Q: What does r2SCAN+U give for europium borohydride (No. 60)?
A: The T_Curie is 6.2 K, the mean-field ordering temperature is 8.1 K, the θCW is 8.1 K, the bandwidth of spin-wave excitations is 0.94 meV, the spin-wave stiffness is 2.7 meV Å² and the magnetic exchange stiffness (Aex) is 0.07 pJ/m.

Task: estimate the DFT-r2SCAN result for BaAgSn (No. 194).
Answer: T_Curie 25 K, mean-field ordering temperature 27 K, θCW 27 K and bandwidth of spin-wave excitations 69 meV